First-principles data

1. BaMgBi2 (P4/nmm), (100) surface, 7.0 Å film: DFT (r2SCAN) (remark: doubtful: it includes the strain energy of another functional's geometry) surface energy 0.7 J m-2
2. TaNbMnB4 (Imm2), (010) surface, 6.4 Å film: MACE-MPA-0 (machine-learned potential) surface energy 2.8 J m-2
3. Al2MgO4 spinel, substitutional molybdenum on the aluminum site, substitution level 1/16: DFT (r2SCAN) total magnetic moment per cell 3 μ_B
4. Al2B5N5As2 (No. 160): vdW-DF-cx D(E) averaged from about 0.4 eV below to about 0.4 eV above E_F 0.096 states/eV per atom
5. HgCu2GeS2Te2 (No. 42), (110) slab, 11.6 Å thick film: DFT (LDA) IP 5.4 eV
6. CsHgBiF6 (P312): DFT (r2SCAN) ΔH_f -2.3 eV per atom
7. InRh2Fe (No. 225), (110) slab, 4.4 Å thick film: MACE-MPA-0 (machine-learned potential) surface energy 1.3 J m-2
8. Si2CGe (Pmc21), neutral Si vacancy (site 4 of 4), 32-atom cell: r2SCAN+SOC D(E) averaged from about 0.4 eV below to about 0.4 eV above E_F 0.191 states/eV per atom
9. TiSi3C4 (Cm): DFT (r2SCAN) ΔH_f -0.3 eV per atom
10. Ir3Cr (No. 194), neutral chromium monovacancy, 24-atom host supercell: DFT (r2SCAN) mean outward relaxation of the nearest neighbours around the defect -0.016 angstrom, max. displacement of host atoms 0.029 angstrom
11. Ag3Au4Pd (No. 139), (100) slab, 8.1 Å thick film: r2SCAN+SOC calculated energy gap 0.0 eV
12. SnLaSe (No. 129), (100) slab, 16.7 Å thick film: LDA (VWN) (remark: doubtful) D(E) averaged from about 0.2 eV below to about 0.2 eV above E_F 0.452 states/eV per atom
13. Ag2SrTe2 (No. 15), (001) slab, 6.8 Å thick film: DFT (PBEsol) surface energy 0.2 J m-2
14. Pb6Te3Se2S (No. 25): DFT (LDA) atomic volume 29 Å³ per atom
15. FePdNi (I4mm), (100) surface, 3.9 Å film: DFT (r2SCAN) total magnetic moment per atom 1.5 Bohr magnetons per atom
16. Sr2Ga3 (C2/c), Ge substituting for Ga (site 3 of 3), 1 in 18: DFT (LDA) D(E) averaged from about 0.4 eV below to about 0.4 eV above E_F 0.543 states/eV per atom